Calculations on a neutral Ta-on-Ru antisite defect (Ta_{Ru}) (site 2 of 3) in Ti2Ta2Ru3Cu (space group No. 160) (simulation box of 32 atoms) with DFT-HSE06 yield a N(E) within ~0.4 eV of EF of 0.321 states/eV per atom. With DFT-r2SCAN, we obtain for Y3Fe2Ge7 (space group No. 10) a N(E) within ~0.4 eV of EF of 0.543 states/eV per atom. Calculations on a Cl dopant on a S site (Cl_{S}) (next to 3 Ti) in TiMoS2Se2 (space group No. 156) (1 out of 8) with HISS yield a N(E) within ~0.4 eV of EF of 0.198 states/eV per atom. With DFT-PBEsol, we obtain for VPt5Ni6 (space group No. 71) a N(E) within ~0.4 eV of EF of 1.392 states/eV per atom.